At the r2SCAN with HSE06's shift level, amorphous 58.4ZrO2-29.2HfO2-12.4Y2O3 (mol%) (remark: a learned potential made the glass) shows a theoretical Tauc bandgap Eg of 5.241 eV and an optical constant n at 633 nm of 2.119.
According to r2SCAN with HSE06's shift, amorphous Hf58Si25Nb17 oxide (remark: a learned potential made the glass) has a theoretical Tauc bandgap Eg of 4.678 eV and an optical constant n at 633 nm of 1.958.
At the r2SCAN with HSE06's shift level, amorphous Ge18As11Te53Se18 (remark: a learned potential made the glass; this method failed a lab check: Tauc gap, between like materials) shows a theoretical Tauc bandgap Eg of 0.894 eV.
According to r2SCAN with HSE06's shift, amorphous Al0.6Ca0.4O0.762N0.359 (remark: a learned potential made the glass) has a theoretical Tauc bandgap Eg of 4.205 eV and an optical constant n at 633 nm of 1.858.
According to r2SCAN with HSE06's shift, amorphous Sb43Te57 (remark: a learned potential made the glass; this method failed a lab check: Tauc gap, between like materials) has a theoretical Tauc bandgap Eg of 0.680 eV.
According to r2SCAN with HSE06's shift, amorphous 93SiO2·7Li2O (remark: a learned potential made the glass) has a theoretical Tauc bandgap Eg of 7.467 eV and an optical constant n at 633 nm of 1.483.
At the r2SCAN with HSE06's shift level, amorphous 91.9HfO2·8.1Al2O3 (remark: a learned potential made the glass) shows a theoretical Tauc bandgap Eg of 5.530 eV and an optical constant n at 633 nm of 2.042.
According to r2SCAN with HSE06's shift, amorphous 49.1In2O3-32.7Ga2O3-18.2WO3 (mol%) (remark: a learned potential made the glass) has a theoretical Tauc bandgap Eg of 3.208 eV and an optical constant n at 633 nm of 2.042.
According to r2SCAN with HSE06's shift, amorphous 60.6Al2O3-22.9Ta2O5-16.5TiO2 (mol%) (remark: a learned potential made the glass) has a theoretical Tauc bandgap Eg of 4.391 eV and an optical constant n at 633 nm of 1.883.
According to r2SCAN with HSE06's shift, amorphous 50.4Nb2O5-20.5Ta2O5-29.1GeO2 (mol%) (remark: a learned potential made the glass) has a theoretical Tauc bandgap Eg of 4.255 eV and an optical constant n at 633 nm of 2.113.
At the r2SCAN with HSE06's shift level, amorphous In19Ge29As10Te42 (remark: a learned potential made the glass; this method failed a lab check: Tauc gap, between like materials) shows a theoretical Tauc bandgap Eg of 0.384 eV.
At the r2SCAN with HSE06's shift level, amorphous As35Sb30Se35 (remark: a learned potential made the glass; this method failed a lab check: Tauc gap, between like materials) shows a theoretical Tauc bandgap Eg of 0.737 eV.
According to r2SCAN with HSE06's shift, amorphous 62.2SiO2-21.8MgO-12.4TiO2-3.6B2O3 (mol%) (remark: a learned potential made the glass) has a theoretical Tauc bandgap Eg of 4.700 eV and an optical constant n at 633 nm of 1.615.
At the r2SCAN with HSE06's shift level, amorphous 20.4Al2O3-11.2Bi2O3-14.5GeO2-53.9TeO2 (mol%) (remark: a learned potential made the glass) shows a theoretical Tauc bandgap Eg of 4.031 eV and an optical constant n at 633 nm of 1.979.
According to r2SCAN with HSE06's shift, amorphous 65SiO2·24GeO2·11ZrO2 (remark: a learned potential made the glass) has a theoretical Tauc bandgap Eg of 6.084 eV and an optical constant n at 633 nm of 1.558.
At the r2SCAN with HSE06's shift level, amorphous Si0.42B0.37Al0.21O0.734N0.651 (remark: a learned potential made the glass) shows a theoretical Tauc bandgap Eg of 4.941 eV and an optical constant n at 633 nm of 1.739.